{"formula": "Ag2HgSiSe4", "sg": "I-42m, #121", "xc": "r²SCAN", "calculated minimum direct band gap [eV]": 0.359}
{"formula": "Cd2GeO4 (cadmium orthogermanate)", "sg": "I4/mmm, #139", "xc": "BEEF-vdW", "C13 [GPa]": 121.2, "C33 [GPa]": 236.1, "C44 [GPa]": 61.47, "median optical excitation energy [eV]": 6.446, "Poisson's ratio ν_H in the Hill approximation": 0.316, "polycrystalline P-wave velocity [km s⁻¹]": 5.615}
{"formula": "Ag12Ga3Sn", "sg": "P4/mmm, #123", "xc": "r²SCAN", "electronic density of states near the Fermi level (within about 0.4 eV) [states/eV per atom]": 0.299}
{"formula": "monoclinic SrBiO3", "xc": "mBJ", "strong-absorption edge at α = 10 × 10⁴ cm⁻¹ [eV]": 1.570, "R(589 nm) [%]": 16.09, "589 nm refractive index": 1.291, "Im(ñ) at 589 nm": 0.952, "193 nm refractive index": 2.127, "Im(ñ) at 193 nm": 0.753}
{"formula": "YCoGa5", "sg": "P4/mmm", "xc": "LDA (VWN)", "electronic density of states near the Fermi level (within about 0.2 eV) [states/eV per atom]": 0.277}
{"formula": "Ti2NbAl5", "sg": "I4/mmm, #139", "xc": "PET-OMAD-S (machine-learned potential)", "cell volume per atom [A^3/atom]": 16}
{"formula": "Mn2P2O7 (manganous pyrophosphate)", "sg": "P21/c, #14", "xc": "HSE06", "net spin moment [Bohr magnetons per atom]": 0.9}
{"formula": "Sc2Ni6B", "sg": "Fm-3m, #225", "xc": "PBEsol", "calculated band gap [eV]": 0.0}
{"formula": "NaCd2InS4", "sg": "Cm, #8", "xc": "MACE-MPA-0 (machine-learned potential)", "remark": "without LO-TO splitting", "highest optical phonon frequency at Γ [cm⁻¹]": 319}
{"formula": "CdBr2", "case": "sheet", "xc": "LDA", "EA [eV]": 4.1}
{"formula": "HfTiMo2O10", "sg": "P-1, #2", "xc": "MACE-MPA-0 (machine-learned potential)", "isotropic shear modulus μ (Hill approximation) [GPa]": 32.11, "modulus of elasticity (Hill average) [GPa]": 77.86, "Poisson's ratio ν_H in the Hill approximation": 0.213, "polycrystalline P-wave velocity [km s⁻¹]": 4.551, "S-wave velocity of the polycrystalline material [km s⁻¹]": 2.749, "Debye temperature Θ_D from the average sound velocity [K]": 358.0}
{"formula": "La2FeAlO6", "sg": "P4/mmm, #123", "xc": "r²SCAN", "net spin moment [Bohr magnetons per atom]": 0.5}